First-principles data

With GGA-PBEsol, we obtain for the band of the wag of GeH2 bonded to two Si (mixed with the twist of GeH2 bonded to two Si; one mode per cell) at the reacting site before the step H* + H* → H2(g) (with both atoms from the first of two neighbouring top atoms that aren't dimerised (SiH-H and GeH-H); each site atom also has an outer H) on H/Si(001)-(2×1) (2.4 nm² supercell) (remark: not checked against measurements; rough, from few k-points) an absolute IR intensity A per cell (E ∥ surface, both directions summed) of 390 km/mol. Calculations on the band of the O-H stretch of hydrogen-bonded OH bonded to Si (one mode per cell) at the reacting site after the step O-H* + O-SiCl3* → (O)2SiCl2* + HCl (earlier: SiCl4 binds at O-H and loses Cl as HCl) on amorphous SiO2 with 4.1 OH per nm² (1.5 nm² cell) with GGA-PBEsol (remark: not checked against measurements; one small patch, and a learned potential made the glass; the product may have lower forms; rough, from few k-points) yield an absolute IR intensity A per cell (E ∥ surface, both directions summed) of 1200 km/mol.